r2SCAN run on Sc₄HfTiN₆ [C2] finished: density = 6.15 g/cm³, energy above competing phases = 19 meV/atom, cohesive energy = 6.79 eV/atom, states at Fermi level = 0.22 per eV per atom